First-principles data

hexagonal 2H-MoSe2 (P63/mmc) with Se sites 1.56% occupied by Cl (5.0×10²⁰ dopants/cm³) (bulk layered host, neutral dopants in periodic supercell geometry, lattice held at undoped r2SCAN+rVV10 values, site sym. 3m, w/o SOC) was studied in r²SCAN on r²SCAN+rVV10 geometries (remark: not checked against measurements; another form is close in energy, and other methods may prefer it), where its Fermi-surface spectral weight of the unfolded band equals 62 %, its Cl-projected weight of the band at EF equals 2.9 % and its fraction of the band on the replaced host atom prior to doping, at the Fermi surface equals 0.3 %.